Calculated properties

FeBeB (iron beryllium boride) (Pnma) by r2SCAN -> shear modulus μ 122 GPa, modulus of elasticity 296 GPa
Ca2BiVO6 (Cmc21) by r2SCAN -> enthalpy of formation -2.7 eV per atom